NaInSe2 (space group R-3m)
functional: r2SCAN+rVV10
remark: without LO-TO splitting
top optical phonon: 206 cm-1

lead metaniobate (space group C2/c)
functional: r2SCAN+rVV10
bulk modulus: 110 GPa

Al2GeS (space group Pna21)
functional: Meep, on r2SCAN with the gap of HSE06
wire-grid extinction ratio at 193 nm: 21.3 dB
wire-grid transmittance at 193 nm: 30 %

BaSm2PtO5 (space group P4/mbm)
functional: r2SCAN
density: 8.94 g/cm³
energy above competing phases: -32 meV/atom

MgAl (space group P4/mmm)
functional: r2SCAN
energy of formation: 0.01 eV/atom

Ce5Ti2O12 (space group C2/m), temperature: 300, mass of: Ti, mass: 140.0
functional: Boltzmann equation in r2SCAN, with Ti's mass set to 140
remark: without scattering by electrons or spins; metallic, and in good metals electrons carry most of the heat; the lattice part leaves out scattering by electrons, so may be too high
mean lattice thermal conductivity at 300 K by the Boltzmann equation in r2SCAN, with one element's mass changed: 3.88 W/(m K)
lattice thermal conductivity in its best direction at 300 K by the Boltzmann equation in r2SCAN, with one element's mass changed: 4.76 W/(m K)
lattice thermal conductivity in its worst direction at 300 K by the Boltzmann equation in r2SCAN, with one element's mass changed: 3.19 W/(m K)
ratio of the best direction's lattice thermal conductivity to the worst's at 300 K by the Boltzmann equation in r2SCAN, with one element's mass changed: 1.49
mean lattice thermal conductivity with one isotope of each element at 300 K by the Boltzmann equation in r2SCAN, with one element's mass changed: 3.89 W/(m K)
lattice thermal conductivity along a at 300 K by the Boltzmann equation in r2SCAN, with one element's mass changed: 3.50 W/(m K)

CuSn4S8 (space group F-43m)
functional: r2SCAN
least plasma energy over polarisations: 2.62 eV
ratio of the second-greatest to the greatest of the three principal plasma energies: 1
share of sunlight that a flat surface absorbs: 73 %
transmittance of daylight through a film 10 nm thick: 68 %
plasmonic quality −ε1/ε2 at 633 nm: 0.00
reflectance at 633 nm: 23 %

LaMg3Ga2 (11-21) surface (space group P6/mmm)
functional: r2SCAN
surface energy: 0.80 J/m2

cubic Laves phase lanthanum dialuminide
functional: r2SCAN+rVV10
mean linear thermal expansion at 300 K in the full quasi-harmonic approximation by r2SCAN: 11.7 10⁻⁶/K
share of the positive part of the expansion at 300 K that modes with a negative Grüneisen parameter cancel, by r2SCAN with dispersion forces: 0.00 %

SnSbO2Cl (space group I4mm)
functional: HSE06+D3
calculated least direct gap: 2.18 eV
calculated band gap with spin-orbit coupling: 2.07 eV
density: 6.03 g/cm³
energy above competing phases: 93 meV/atom

ordered Mg0.5Cd0.5O (space group Pmc21)
functional: HSE06
net moment: 0.00 μB/atom

Ca4GeN4 (space group P-1)
functional: r2SCAN
volume: 15.2 Å³/atom

Sc2Pd3Ga (space group P-3m1)
functional: r2SCAN
spin polarisation of the current, negative for the minority spin: 0.00 %
lowest plasma frequency of any direction: 4.61 eV
highest plasma frequency of any direction: 5.01 eV
resistivity times mean free path: 11.7 10⁻¹⁶ Ω m²
resistivity times mean free path, along the best axis: 11.0 10⁻¹⁶ Ω m²
resistivity times mean free path, along the worst axis: 12.1 10⁻¹⁶ Ω m²

K2Sc3Te6 (space group C2/m)
functional: r2SCAN+rVV10
volume: 33.8 Å³/atom

Ga2GeS (space group I-42d)
functional: r2SCAN+rVV10
energy of formation: -0.37 eV/atom

CaAl2O4 (space group P21/m)
functional: Boltzmann equation in r2SCAN
share of the lattice thermal conductivity that is tunnelling between modes at 300 K by the Boltzmann equation in r2SCAN: 3.25 %
ratio of the best direction's lattice thermal conductivity to the worst's at 300 K by the Boltzmann equation in r2SCAN: 1.78
lattice thermal conductivity in its worst direction at 300 K by the Boltzmann equation in r2SCAN: 12.14 W/(m K)
mean width of the phonons, as a share of their frequency, at 300 K by the Boltzmann equation in r2SCAN: 1.06 %
mean lattice thermal conductivity in r2SCAN at 300 K: 16.7 W/(m K)